According to DFT-HSE06, N on O's site in MgO (Fm-3m) (charge 0, spin 1/2, about D3d symmetry, nucleus: Mg with 5 O at 2.07 to 2.12 Å and 1 N at 2.14 Å, 2.14 Å from the atom with the most spin, mean of 6 alike) (remark: the isotropic part lacks core polarization) has an isotropic ²⁵Mg hyperfine coupling a of -0.31 MHz and an axial ²⁵Mg hyperfine coupling b (A∥ = a + 2b) of -0.87 MHz.